r²SCAN+D3(BJ) predicts that C4H6I2N2Zn (Cmcm) (remark: without LO-TO splitting) has a highest-frequency Γ mode without LO–TO splitting of 3143 cm-1.
PET-MAD-S 1.6 (machine-learned potential) gives B₃Al₅As₃Sb₅ (R3m) a formation enthalpy of 0.02 eV/atom.
DFT-PBEsol predicts that Nb₂V₃Mo (R-3m) (under biaxial strain of -3% in the (0001) plane) has an E(ε) − E(0) of 25.05 meV atom⁻¹ and an average in-plane stress (tensile positive) of -8.985 GPa.
DFT-PBEsol gives W₂NiPt (Pmmm) (remark: without LO-TO splitting) a highest-frequency Γ mode without LO–TO splitting of 223 cm-1.
vdW-DF-C09 predicts that ZrPtSe₃Te (Cm) (pressure: 1.5 GPa) has a density of states within about 0.2 eV of the Fermi energy of 0.253 states/eV per atom.
GAM predicts that TiCoNiZn (F-43m) has a lowest optical-branch frequency at the BZ center (negative for an imaginary mode) of 201.2 cm-1.
rSCAN gives V4Ru8Ga3Si (Pmmm) (-3% uniaxial strain along [010]) a density of states within about 0.4 eV of the Fermi energy of 0.504 states/eV per atom.
DFT (LDA) predicts that Pt₄B (R-3m) has a calculated bandgap energy of 0.00 eV.
DFT-PBEsol gives Ca₂TiSnPN₃ (Pm) (under biaxial strain of -2.4% in the (001) plane) a density of states within about 0.2 eV of the Fermi energy of 0.109 states/eV per atom, an E(ε) − E(0) of 11.57 meV atom⁻¹ and an average in-plane stress (tensile positive) of -5.103 GPa.
vdW-DF3-opt1 predicts that B₃P₂As (Pmm2) (remark: doubtful: it includes the strain energy of another functional's geometry) has a formation enthalpy of -0.29 eV/atom.
rMS-RPBEl gives HfNb₃Co₈Al₄ (Pm-3m) a magnetic moment of 0.44 μB/atom.
DFT-PBEsol gives MoCo₄Al₅ (P4/mmm) a formation enthalpy of -0.51 eV/atom.